Simulation summary

- Ga4N3P in P3m1, #156: PBE+D3(BJ) (remark: doubtful) density of electronic states g(E) within roughly 0.4 eV on either side of the Fermi level 0.371 states/eV per atom
- bcc Sn in Im-3m: PBEsol density of electronic states g(E) within roughly 0.4 eV on either side of the Fermi level 0.571 states/eV per atom
- intermetallic TiZn2 in P63/mmc, #194, uniaxial ε_[11-20] = -1.5%, ε⊥ = 0: PBE density of electronic states g(E) within roughly 0.4 eV on either side of the Fermi level 0.668 states/eV per atom, spin polarization near the Fermi level -12.11 %, largest local magnetic moment (spin contribution) 0.887 Bohr magnetons, total energy per atom referenced to zero strain 2.520 meV per atom, axial stress under uniaxial loading (tensile positive) -3.170 GPa
- hexagonal Mg2Ni: TPSS density of electronic states g(E) within roughly 0.4 eV on either side of the Fermi level 0.503 states/eV per atom
- Nb5N6 in P63/mcm, -3% biaxial strain in the (0001) plane: PBEsol density of electronic states g(E) within roughly 0.4 eV on either side of the Fermi level 0.308 states/eV per atom, total energy per atom referenced to zero strain 39.72 meV per atom, direction-averaged in-plane stress σip (positive for tension) -20.18 GPa
- WMoGeSi3 in P4mm, #99: PBE density of electronic states g(E) within roughly 0.4 eV on either side of the Fermi level 0.155 states/eV per atom
- VW3Ge2Si6 in Cm, #8, +2% (100) biaxial strain: PBE density of electronic states g(E) within roughly 0.4 eV on either side of the Fermi level 0.268 states/eV per atom
- hafnium zirconium hydride HfZrH4 in R-3m, #166: PBEsol density of electronic states g(E) within roughly 0.4 eV on either side of the Fermi level 0.292 states/eV per atom
- titanium tantalum niobium oxide TiTa2NbO8 in Cmmm, #65: LDA density of electronic states g(E) within roughly 0.4 eV on either side of the Fermi level 0.550 states/eV per atom
- intermetallic Fe3CoNi8 in Pmmm, #47: PBE density of electronic states g(E) within roughly 0.4 eV on either side of the Fermi level 0.786 states/eV per atom, spin polarization near the Fermi level -53.76 %, largest local magnetic moment (spin contribution) 2.810 Bohr magnetons
- C14 Be2Cr: r2SCAN (remark: doubtful) density of electronic states g(E) within roughly 0.4 eV on either side of the Fermi level 0.323 states/eV per atom
- PtGe2 in Cmce, on the lattice of NiGe2: LDA density of electronic states g(E) within roughly 0.4 eV on either side of the Fermi level 0.284 states/eV per atom
- HfTi5C3N3 in Cm, #8, +3.6% (100) biaxial strain: rSCAN density of electronic states g(E) within roughly 0.4 eV on either side of the Fermi level 0.314 states/eV per atom
- Cu6AsPO8 in P23, #195: PBEsol (remark: doubtful) density of electronic states g(E) within roughly 0.4 eV on either side of the Fermi level 0.223 states/eV per atom
- GeSiCSn in P3m1, #156: PBE density of electronic states g(E) within roughly 0.4 eV on either side of the Fermi level 0.184 states/eV per atom
- tin germanide Sn5Ge in Cm, #8, +2.4% (010) biaxial strain: PBEsol density of electronic states g(E) within roughly 0.4 eV on either side of the Fermi level 0.131 states/eV per atom, total energy per atom referenced to zero strain 7.774 meV per atom, direction-averaged in-plane stress σip (positive for tension) 1.549 GPa
- zirconium tantalum niobium nitride ZrTa3Nb4N8 in P3m1, #156: LDA density of electronic states g(E) within roughly 0.4 eV on either side of the Fermi level 0.236 states/eV per atom
- cadmium germanium arsenide in Amm2, #38, +2% (001) biaxial strain: RPBE density of electronic states g(E) within roughly 0.4 eV on either side of the Fermi level 0.302 states/eV per atom
- niobium tungsten sulfide NbW3S8 in Pmm2, #25, under uniaxial strain of -2.4% in the [001] direction: PBE density of electronic states g(E) within roughly 0.4 eV on either side of the Fermi level 0.232 states/eV per atom
- vanadium lead silicide V10Pb3Si3 in P-62m, #189: r2SCAN density of electronic states g(E) within roughly 0.4 eV on either side of the Fermi level 0.755 states/eV per atom
- Cu6SeS5 in Cm, #8: PBEsol density of electronic states g(E) within roughly 0.4 eV on either side of the Fermi level 0.348 states/eV per atom
- Nb2S3Se in P3m1, #156: r²SCAN+D3(BJ) (remark: doubtful) density of electronic states g(E) within roughly 0.4 eV on either side of the Fermi level 0.669 states/eV per atom
- In3B3N5As in P3m1: revPBE density of electronic states g(E) within roughly 0.4 eV on either side of the Fermi level 0.170 states/eV per atom
- HfNbGe2O8 in I-4m2, #119: r2SCAN (remark: doubtful) density of electronic states g(E) within roughly 0.4 eV on either side of the Fermi level 0.272 states/eV per atom